orthorhombic InAsO3 in Pnma was studied in HSE06, where its computed direct band gap equals 3.47 eV.
Within r²SCAN+rVV10, CuAlTe2 in I-42d is found to have a K0 of 59 GPa.
orthorhombic Ti5Nb3 in Pmm2 was studied in r2SCAN, where its crystallographic density Dx equals 6.08 g cm⁻³, its formation energy with respect to competing phases equals 54 meV per atom, its cohesive energy equals 5.29 eV/atom and its DOS at the Fermi level equals 1.14 per eV per atom.
Within r2SCAN, rock-salt RbF in Fm-3m is found to have a magnetic moment per atom of 0.00 μ_B/atom.
tetragonal Ca2IrN2 in I4/mmm was studied in r2SCAN, where its crystallographic density Dx equals 6.21 g cm⁻³, its formation energy with respect to competing phases equals 2 meV per atom and its DOS at the Fermi level equals 0.39 per eV per atom.
Within r2SCAN, the (111) surface of MgTaOs2 in Fm-3m is found to have a specific surface energy of 2.85 J/m².
Within r²SCAN+rVV10, hexagonal ordered Sr0.5Ca0.5P in P-62m is found to have a formation energy of -1.28 eV/atom.
Within r2SCAN, quaternary Heusler MnCoRhSn is found to have a formation energy of -0.37 eV/atom.
Within r2SCAN, tetragonal FeRh4Al5 in P4/mmm (remark: the magnetic order is undecided) is found to have a largest atom-resolved magnetic moment of 0.40 μB, a saturation magnetic polarisation Js of 0.00 T, an absolute spin polarisation at the Fermi level of 0.00 % and an energy gain of the FM state over the most stable alternative spin configuration of 0.0 meV per magnetic atom.
Within r²SCAN+rVV10, monoclinic TeBr in C2/m is found to have an atomic volume of 32.9 Å³/atom.
tetragonal LiBiF4 in I41/a was studied in r²SCAN+rVV10, where its direction-averaged CLTE at 300 K (full QHA with r2SCAN) equals 15.4 ×10⁻⁶ K⁻¹ and its proportion of the positive part of the thermal expansion coefficient α at 300 K cancelled by phonons with Grüneisen parameter γ < 0, from the r2SCAN functional equals 2 %.
Experimentally, Ga2Te3 (α, F-43m) has a formation enthalpy of -239 kJ/mol. monoclinic Ga2Te3 in Cc was studied in r²SCAN+rVV10, where its formation energy equals -0.38 eV/atom.